Simulation summary

Zn3CdSeTeS2 in Pmm2
functional: DD-RSH-CAM
calculated energy band gap: 2.14 eV

Sc3C in R-3c
functional: GGA-PBEsol
minimum optical phonon frequency ω_min at the Γ point (imaginary modes negative): 138.7 1/cm

LaZn2Si2 in P4/mmm, on the lattice of Mg2LaSi2
functional: SCAN+rVV10
density of states within about 0.2 eV of the Fermi energy: 0.281 states/eV per atom

Al2GaP2As in I-4m2
functional: PBEsol+D3(BJ)
atomic volume: 20.8 Å3/atom